uncovered (1̄11) face of HfO₂ in the monoclinic phase, recoil ejection of Hf from the surface, kick 50° from the outward normal at a random open azimuth to the Hf atom, which has 6 Hf-O bonds to the surface and lies 0.91 Å below the highest atom, 1.31 nm² cell at 0 K, one trajectory after a recoil of 37.87 eV, the departing fragment being the kicked atoms with any ligands that hung on them, less any that have broken away | r2SCAN molecular dynamics | normal-component kinetic energy of the leaving fragment at 12.81 fs: 14.29 eV | normal-component kinetic energy of the leaving fragment at 25.45 fs: 12.71 eV | normal-component kinetic energy of the leaving fragment at 39.56 fs: 10.70 eV | normal-component kinetic energy of the leaving fragment at 55.5 fs: 8.37 eV | normal-component kinetic energy of the leaving fragment at 73.73 fs: 6.98 eV | normal-component kinetic energy of the leaving fragment at 91.53 fs: 6.71 eV
monoclinic ZrO₂, defect pair of a substitutional carbon impurity at the oxygen site and a substitutional lanthanum impurity at the zirconium site (CO–LaZr), charge -1, on the O site with 4 Zr at 2.15 to 2.27 Å, atom: Zr with 6 O at 2.04 to 2.40 Å and 1 C at 2.10 Å, 2.1 Å from the defect | PBEsol ΔSCF on r2SCAN geometries (remark: such values missed their lab check, which had only other elements) | Zr 3d core-level shift relative to the perfect crystal: -1.22 eV
F-covered (30.6 per nm²) rearranged C54-TiSi₂(001), starting from the bare surface, reaction HF(g) → F(surface) + 1/2 H2(g), surface unit cell of 1.57 nm² | rev-vdW-DF2//r2SCAN+rVV10 (remark: not checked against measurements; a rebuilt layer, which a real surface needn't reach) | coverage-averaged reaction energy, 0 → this coverage: -1.28 eV
Ru (P63/mmc), C-O pair (interstitial C and interstitial O), 96-site supercell, 2.46 Å apart, sharing 2 host neighbours, C beside 6 Ru, O beside 4 Ru | PBEsol on rescaled r2SCAN geometries (remark: not checked against measurements; may not be converged with the cell's size) | pair binding energy (positive when binding is favorable): -0.268 eV